Simulation summary

Formula; Space group; Case; Method; Remark; d_min(Ca–Se), q = -3 [angstrom]; Magnitude of the Ca displacement from its lattice site for defect charge -3 [angstrom]
2H-MoSe2; P63/mmc; Ca substitutional on Mo; HSE; this charge state isn't settled; 2.70; 0.02